Simulation summary

Cu₃GaIn₂O₆ [C2/m]; TPSSh; computed direct gap Eg,dir 1.347 eV